formula, symmetry, system, theory, result
kesterite SnBeCu2S4, -, "bands: hse06, direction: fastest, kelvin: 300, field: 100, length: 50", ensemble Monte Carlo (on r²SCAN's valleys corrected by HSE06), maximum drift velocity of electrons 1.14 10⁷ cm/s; field at which electrons reach 90% of their maximum velocity 26 kV/cm; fall of the electrons' velocity between the field of its maximum and twice that field 12 %; drift velocity of electrons at 100 kV/cm 0.97 10⁷ cm/s; mean energy of electrons at 100 kV/cm 0.216 eV; mean velocity of electrons over their first 50 nm at 100 kV/cm 1.27 10⁷ cm/s
orthorhombic HgAg2GeSeS3, Pmn21, "bands: hse06, direction: fastest, kelvin: 300, field: 100, length: 50", ensemble Monte Carlo (on r²SCAN's valleys corrected by HSE06), maximum drift velocity of electrons 1.55 10⁷ cm/s; field at which electrons reach 90% of their maximum velocity 24 kV/cm; field at the electrons' peak velocity 32 kV/cm; fall of the electrons' velocity between the field of its maximum and twice that field 28 %; drift velocity of electrons at 100 kV/cm 0.86 10⁷ cm/s; mean energy of electrons at 100 kV/cm 0.906 eV